Compound & Case & Theory & Remark & Result \\
\hline
(1̄11) facet of monoclinic HfO₂ bearing 2.3 terminal and 2.3 bridging hydroxyl (OH) groups per square nanometer & RuO4 adsorbed, 1.31 nm² cell & transition-state theory on rev-vdW-DF2//r²SCAN+rVV10 & not checked against measurements & Arrhenius Ea for molecular desorption at 250 °C 0.97 eV; 150 °C rate constant for desorption as the intact molecule, as log10(k/s⁻¹) 6.2; 250 °C rate constant for desorption as the intact molecule, as log10(k/s⁻¹) 8.5; 350 °C rate constant for desorption as the intact molecule, as log10(k/s⁻¹) 10.0; 450 °C rate constant for desorption as the intact molecule, as log10(k/s⁻¹) 11.0 \\
clean Ru(0001) & reaction Ru(acac)3 → C15H20O6Ru* + H* (by C-H scission; Ru(acac)3 = tris(acetylacetonato)ruthenium) at a full inhibitor layer of bis(dimethylamino)dimethylsilane (bound by SiMe2(NMe2)2 → SiC6H17N2* + ½ H2; 1.9 per nm²), 1.57 nm² cell & rev-vdW-DF2//r²SCAN+rVV10 & not checked against measurements & TS energy relative to separated reactants -0.04 eV; activation barrier relative to the adsorbed state 0.90 eV; ΔETS = ETS(with inhibitor) − ETS(without inhibitor), best site on each surface 2.85 eV; energy of the adsorbed products relative to the separated reactants -0.80 eV \\
a-SiO₂ slab with 4.1 surface OH per nm² & reaction [C7H5O2]* + HfCl4 → Cl* + [C7H5O2]HfCl3 at a full inhibitor layer of benzoic acid (bound by PhCOOH + OH* → C7H5O2* + H2O; 3.4 per nm²), 1.45 nm² cell, gas at 10 Pa & transition-state theory on ωB97M-V//r²SCAN+rVV10 & not checked against measurements; an unconfirmed saddle; one patch of a glass that a learned potential made; the slab has a lower form; with estimated vibrations & log₁₀ of the net reaction rate per surface site (s⁻¹) at 150 °C, side reactions ignored -3.6; log₁₀ of the net reaction rate per surface site (s⁻¹) at 250 °C, side reactions ignored -2.9; log₁₀ of the net reaction rate per surface site (s⁻¹) at 350 °C, side reactions ignored -2.6 \\
TiN(111) capped by 1 ML O in the next-layer N positions, with one in three O bearing H & H2 adsorbed on a full inhibitor layer of trimethoxy(propyl)silane (bound by Si(nPr)(OMe)3 + H* → SiC5H13O2* + CH4O; 1.8 per nm²), 1.62 nm² cell & optB88-vdW//r²SCAN+rVV10 & r2SCAN+rVV10 missed its lab check on layers' densities and losses & molecular ΔE_ads (negative for binding) -0.15 eV \\